{"compound": "PbMn2F6", "space_group": "P-31m", "system": "spins ferromagnetic", "method": "PBEsol0", "total magnetic moment per atom [Bohr magnetons per atom]": 1.11}
{"compound": "Al1 B4 Ti1", "space_group": "P6/mmm, No. 191", "system": "-1.5% (11-20) biaxial strain", "method": "r2SCAN", "perpendicular strain ε⊥ along the (11-20) normal [%]": 0.280}
{"compound": "Ba1 Br2 Hg1 O2 Pb1", "space_group": "Cm, No. 8", "method": "vdW-DF-C09", "calculated direct gap Eg,dir [eV]": 2.658}
{"compound": "LaTaO4", "space_group": "Cmc21", "method": "r2SCAN", "longest Ta–neighbour distance in the first coordination sphere [angstrom]": 2.093}
{"compound": "LiRa2ReO6", "space_group": "Fm-3m", "method": "PBEsol", "Poisson's ratio (Voigt–Reuss–Hill average)": 0.297, "longitudinal wave speed cL in a polycrystal [km s⁻¹]": 4.085, "vt (polycrystal) [km s⁻¹]": 2.196, "Debye temperature ΘD from the average sound velocity [K]": 303.6}
{"compound": "F2 Mn1 S6", "space_group": "C2/m, No. 12", "system": "FM ordering", "method": "LDA", "V/N [Å3/atom]": 17.0}
{"compound": "Ag1 Au2 In2 Ni1", "space_group": "P3m1, No. 156", "method": "HSEsol", "calculated E_gap [eV]": 0.00}
{"compound": "Fe4 Ga5 Ir1", "space_group": "P4/mmm, No. 123", "system": "at the lattice parameters of Fe4IrAl5", "method": "MS-B86bl", "total magnetic moment per atom [Bohr magnetons per atom]": 0.24}